Calculated properties

PBEsol predicts that Sb2Zn3 [Pn-3m] (at 4.5 GPa) has a cell volume per atom of 22.7 Å3/atom. PBE+U predicts that BaGe2O6Sr [P4/mmm] (remark: doubtful) has an electronic DOS in a window of about ±0.2 eV centered on the Fermi energy of 0.042 states/eV per atom. r2SCAN gives C6Si5Zr [P3m1] a cell volume per atom of 11.3 Å3/atom. PBEsol predicts that ordered In0.5Al0.5Sb [I-42d] has a lowest optical phonon frequency at Γ (imaginary shown as negative) of 45.43 cm⁻¹. WC gives Co3Fe4Pt [Cmmm] (+2% axial strain in the [010] direction) a magnetic moment per atom of 2.12 μ_B/atom. PBEsol predicts that O5SbTa [Pm] (biaxially strained by -3% in the (001) plane) has a low-frequency dielectric constant of 16.0. PET-OMat-S (machine-learned potential) gives Cd2MgTe3 [P3m1] a lowest optical phonon frequency at Γ (imaginary shown as negative) of 26.36 cm⁻¹. MACE-MPA-0 (machine-learned potential) predicts that Hg3P2 [Ia-3] has a speed of sound (longitudinal, polycrystalline) of 2.268 km/s, a polycrystalline transverse sound velocity of 0.926 km/s and a θ_D^el of 106.2 K. PBEsol gives Al2GaIn3Sb6 [P3m1] (biaxially strained by -0.5% in the (11-20) plane) an a-axis lattice constant of 4.457 angstrom, a unit-cell parameter c of 21.78 angstrom, a ρ of 5.288 g cm⁻³, an avg. NN distance r_NN of 2.698 angstrom, a shortest Al–neighbor distance in the first coordination shell of 2.647 angstrom and a maximum distance from Al to its first-shell neighbors of 2.707 angstrom. WC predicts that Hf2NbNiSi4 [Pm] has an electronic DOS in a window of about ±0.2 eV centered on the Fermi energy of 0.462 states/eV per atom. rVV10 gives S3Si4Sn4Te9 [P1] an enthalpy of formation of -0.23 eV/atom. PBE+U gives CrNa2O7V2 [P-421m] an enthalpy of formation of -2.27 eV/atom. GW (G0W0 from PBE) gives SnSi2Ge3 [Imm2] (+1.2% biaxial strain in the (001) plane) a computed minimum direct band gap of 1.080 eV. LDA gives NbO6PbTi2 [P4/mmm] a magnetic moment per atom of 0.00 μ_B/atom. MACE-MPA-0 (machine-learned potential) predicts that GeLi8O6 [P63cm] has an enthalpy of formation of -2.04 eV/atom. PBE gives Bi5Sb3 [R3m] an elastic stiffness c44 of 14.07 GPa, a Poisson's ratio ν_H in the Hill approximation of 0.280, a speed of sound (longitudinal, polycrystalline) of 2.521 km/s, a polycrystalline transverse sound velocity of 1.395 km/s and a θ_D^el of 141.1 K.